{"formula": "monoclinic Cr2ScBi3O12", "sg": "C2/c, #15", "xc": "DFT (r2SCAN)", "bulk modulus [GPa]": 71}